Q: What does r²SCAN give for an In atom (bonded to 6 O and 1 H; to 6 O without the defect; 1.98 Å from the defect) at interstitial H (charge -1; as H on metal; nearest metals Zn at 1.8 Å, In at 2.0 Å, Zn at 2.1 Å, Ga at 3.1 Å and Ga at 3.4 Å) in amorphous InGaZnO4 (cooled at 3 K/ps) (remark: such values missed their lab check, which had only other elements; a learned potential made the glass; usually not the lowest form at this charge; includes a lasting rearrangement of the glass; the sign means little, as η is near 1)?
A: The C_Q (e²qQ/h) of ¹¹⁵In is -141 MHz and the quadrupolar asymmetry parameter η_Q is 0.94.

Q: What does HSE06 on r²SCAN geometries give for an In atom (bonded to 4 O; 3.84 Å from the defect) at an O vacancy (charge 0; the missing O was bonded to 3 In; nearest metals In at 1.7 Å, In at 2.0 Å, In at 2.6 Å, In at 3.8 Å and In at 3.8 Å) in a-In₂O₃ (remark: such values missed their lab check, which had only other elements; a learned potential made the glass; it may ionize in a larger cell)?
A: The C_Q (e²qQ/h) of ¹¹⁵In is -192 MHz.

Q: What does r²SCAN give for an In atom (bonded to 6 O; 3.28 Å from the defect) at interstitial H (charge -1; as H on metal; nearest metals Ga at 1.5 Å, Ga at 2.6 Å, Ga at 2.9 Å, In at 2.9 Å and In at 3.3 Å) in amorphous In-Ga-O with In:Ga = 2:1 (remark: such values missed their lab check, which had only other elements; a learned potential made the glass; usually not the lowest form at this charge; includes a lasting rearrangement of the glass)?
A: The C_Q (e²qQ/h) of ¹¹⁵In is 116 MHz and the quadrupolar asymmetry parameter η_Q is 0.61.

Task: estimate the LAK on r²SCAN geometries result for an In atom (bonded to 5 O; 3.26 Å from the defect) at interstitial H (charge -1; as a hydroxyl; nearest metals Ga at 2.4 Å, In at 2.4 Å, Zn at 2.5 Å, Zn at 2.7 Å and In at 3.1 Å) in amorphous oxide with a metal composition of In:Ga:Zn = 2:2:1 (remark: such values missed their lab check, which had only other elements; a learned potential made the glass; metals trap two of the electrons, and in HSE06 such forms are almost never as stable as charge +1; includes a lasting rearrangement of the glass).
Answer: C_Q (e²qQ/h) of ¹¹⁵In -293 MHz

Task: estimate the LAK on r²SCAN geometries result for an In atom (bonded to 5 O and 1 H; to 6 O without the defect; 2.16 Å from the defect) at an O vacancy holding two H (charge 0; as two H on metals; the missing O was bonded to 4 In; nearest metals In at 2.1 Å, In at 2.2 Å, In at 2.6 Å, In at 2.6 Å and In at 3.3 Å) in amorphous In-Ga-Zn oxide (In:Ga:Zn = 4:2:3) (remark: such values missed their lab check, which had only other elements; a learned potential made the glass).
Answer: C_Q (e²qQ/h) of ¹¹⁵In -185 MHz

Task: estimate the HSE06 on r²SCAN geometries result for an In atom (bonded to 4 O; to 5 O without the defect; 2.38 Å from the defect) at an O vacancy (charge 0; the missing O was bonded to 2 In, 1 Ga and 1 Zn; nearest metals Ga at 1.3 Å, In at 2.0 Å, In at 2.4 Å, Zn at 2.5 Å and In at 3.5 Å) in amorphous oxide with a metal composition of In:Ga:Zn = 4:1:1 (remark: such values missed their lab check, which had only other elements; a learned potential made the glass).
Answer: C_Q (e²qQ/h) of ¹¹⁵In 319 MHz

Task: estimate the r²SCAN result for an In atom (bonded to 5 O; to 6 O without the defect; 2.45 Å from the defect) at an O vacancy (charge 0; the missing O was bonded to 3 In and 1 Zn; nearest metals Zn at 1.6 Å, In at 2.0 Å, In at 2.2 Å, In at 2.4 Å and In at 3.6 Å) in amorphous oxide with a metal composition of In:Ga:Zn = 5:1:3 (remark: such values missed their lab check, which had only other elements; a learned potential made the glass; it may ionize in a larger cell).
Answer: C_Q (e²qQ/h) of ¹¹⁵In 171 MHz and quadrupolar asymmetry parameter η_Q 0.51